Simulation summary

crystal, case, theory, remark, energy of the substitutional Sn above the most stable state of Sn there [eV], energy of the pair of substitutional Sn and a vacancy on Ru sites above the most stable state of Sn there [eV]
Sn diffusion along the coincidence interface of Ru(0001) with Ti-terminated TiN(111), "matched at 16:13 surface cells, rotated by 13.9°, TiN strained by 0.3% and 0.3%", RPBE, the same calculation in r2SCAN missed its lab check; an idealized interface, 0.00, 1.26